Na3Th(PO4)(P2O7) (space group P-1); r2SCAN; density: 4.17 g/cm³; energy above competing phases: -1 meV/atom; cohesive energy: 5.58 eV/atom
Li2B4O7 (space group I4_1cd, #110); r2SCAN+rVV10; density: 2.48 g/cm³; energy above competing phases: 0 meV/atom; cohesive energy: 6.34 eV/atom; vs experiment: density = 2.437 g/cm³ (diomignite, calculated from X-ray cell)
kuramite SnCu3S4; r2SCAN; density: 4.72 g/cm³; energy above competing phases: -18 meV/atom; states at Fermi level: 0.48 per eV per atom; vs experiment: density = 4.56 g/cm³ (kuramite, calculated from cell, X-ray)
B2 SnTe; r2SCAN+rVV10; density: 7.14 g/cm³; energy above competing phases: 286 meV/atom; cohesive energy: 2.98 eV/atom; states at Fermi level: 0.70 per eV per atom; vs experiment: SnTe (Fm-3m): density = 6.5 g/cm³, cohesive energy = 568 kJ/mol (heats of formation)
NaZnO3H3 (space group P4_2bc, #106); r2SCAN; density: 3.05 g/cm³; energy above competing phases: -7 meV/atom; cohesive energy: 3.63 eV/atom
LuSeCl (space group P2_1/m, #11); PBE; density: 4.75 g/cm³; energy above competing phases: 73 meV/atom; cohesive energy: 4.69 eV/atom
α-cristobalite GeO2; r2SCAN; density: 3.94 g/cm³; energy above competing phases: 72 meV/atom; cohesive energy: 4.93 eV/atom; vs experiment: GeO2 (amorphous): density = 3.629 g/cm³; GeO2 (phase not stated): cohesive energy = 5.01 eV per atom (heats of formation)
Rh3Ca2Na2H12 (space group Fmmm, #69); r2SCAN; density: 4.07 g/cm³; energy above competing phases: 17 meV/atom; cohesive energy: 3.20 eV/atom; states at Fermi level: 0.10 per eV per atom
AlGaNa2Si2O8 (space group P2_1, #4); r2SCAN; density: 3.01 g/cm³; energy above competing phases: 8 meV/atom; cohesive energy: 5.65 eV/atom
MgCaSi (space group F-43m, #216); r2SCAN; density: 2.01 g/cm³; energy above competing phases: 91 meV/atom; cohesive energy: 3.23 eV/atom
InPd2Sr2 (space group C2/c, #15); r2SCAN; density: 6.50 g/cm³; energy above competing phases: -37 meV/atom; cohesive energy: 3.55 eV/atom; states at Fermi level: 0.31 per eV per atom
Ca2PN3 (space group Cmc2_1, #36); r2SCAN; density: 3.08 g/cm³; cohesive energy: 4.88 eV/atom
SrS2C2N2 (space group C2/c, #15); r2SCAN; density: 2.52 g/cm³; energy above competing phases: 144 meV/atom; cohesive energy: 5.21 eV/atom
Rb2H2TeSe (space group Pm, #6); r2SCAN+rVV10; density: 3.88 g/cm³; energy above competing phases: 30 meV/atom; cohesive energy: 2.66 eV/atom
Ca2Os2I (space group P63/mmc); r2SCAN+rVV10; density: 7.41 g/cm³; energy above competing phases: -4 meV/atom; cohesive energy: 5.17 eV/atom; states at Fermi level: 0.22 per eV per atom
CuNbTi2 (space group Fm-3m, #225); r2SCAN; density: 6.74 g/cm³; energy above competing phases: 127 meV/atom; cohesive energy: 4.88 eV/atom; states at Fermi level: 0.92 per eV per atom